Within WC, InGaAl4P6 (space group P1) is found to have a hole mass (harmonic mean over directions) of 0.300 m_e.
Hg substituting for Cu (site 2 of 2) in Cu2I3 (space group Cc) (1 in 12) was studied in OFR2 (remark: doubtful: it includes the strain energy of another functional's geometry), where its substitution energy equals -0.24 eV.
Within hybrid DFT (HSE06), the (010) surface of Ta4CN (space group C2/m) (6.2 Å film) is found to have a work function of 3.52 eV.
The neutral He_i defect in Fe15Co (space group Pm-3m, #221) (supercell of 32 atoms) was studied in DFT (r2SCAN), where its density of states within about 0.4 eV of the Fermi level equals 0.630 states/eV per atom, its spin polarisation near the Fermi level equals -55.65 %, its net spin moment of the cell equals 82.5 μB and its largest spin moment on one atom equals 2.821 μB.
A (110)-oriented film of AuAg6Zn2 (about 11 Å thick, orientation given in the ordered crystal's axes, with palladium in place of the outermost silver) was studied in DFT (r2SCAN), where its density of states within about 0.2 eV of the Fermi level equals 0.268 states/eV per atom.
The Mg_Bi defect in zircon-type BiVO4 (site fraction 1/6) was studied in hybrid DFT (HSE06) (remark: doubtful: it includes the strain energy of another functional's geometry), where its substitution energy equals -0.07 eV.
Within B3LYP, Ga4SbP3 (space group P63mc, #186) is found to have a calculated band gap of 1.70 eV.
Within MS1, Ti5IrGa2 (space group I4/mmm) is found to have a calculated band gap of 0.00 eV.